crystal; symmetry; theory; remark; result
Ca2Fe3RuSi2P2; C2; r2SCAN meta-GGA; -; "mean interatomic distance between iron and its 4 nearest neighbouring atoms 2.236 angstrom; mean interatomic distance between ruthenium and its 4 nearest neighbouring atoms 2.303 angstrom"
La4FeOsRh2Si8; Cm; r2SCAN meta-GGA; -; "mean interatomic distance between iron and its 4 nearest neighbouring atoms 2.332 angstrom; mean interatomic distance between osmium and its 4 nearest neighbouring atoms 2.413 angstrom"
KFeCl3; C2/m; DFT (PBEsol); -; mean interatomic distance between iron and its 4 nearest neighbouring atoms 2.252 angstrom
FeCoPt2O6; Cmmm; r2SCAN meta-GGA; -; mean interatomic distance between iron and its 4 nearest neighbouring atoms 2.111 angstrom
Y2Mn3FeGe4; C222; DFT (PBEsol); -; mean interatomic distance between iron and its 4 nearest neighbouring atoms 2.383 angstrom
Sr4CrFeO6; C2/m; r2SCAN meta-GGA; "not the ground state; doubtful: the run may have ended in a false, metastable or unconverged electronic or spin state"; mean interatomic distance between iron and its 4 nearest neighbouring atoms 1.902 angstrom